TASK predicts that rhombohedral Mg<sub>7</sub>S<sub>5</sub>Se<sub>2</sub> in R-3m has a calculated E<sub>gap</sub> of 4.10 eV.

HSE03 predicts that tetragonal LuPd<sub>4</sub> in I4/m has a calculated E<sub>gap</sub> of 0.00 eV.

r2SCAN meta-GGA gives tetragonal TaCo<sub>4</sub>Ge<sub>5</sub> in P4/mmm a calculated E<sub>gap</sub> of 0.00 eV.

HSE03 gives orthorhombic Na<sub>2</sub>AgAuTe<sub>2</sub> in Ama2 a calculated E<sub>gap</sub> of 0.30 eV.